{"formula": "bare amorphous HfO2", "case": "methoxo(methyl)bis(methylcyclopentadienyl)hafnium adsorbed, 1.19 nm² cell", "xc": "ωB97M-V//r²SCAN+rVV10", "remark": "not checked against measurements; crowded by its periodic images; one patch of a glass that a learned potential made; the adsorbed molecule has a nearly broken bond", "molecular adsorption energy (negative if bound) [eV]": -3.09}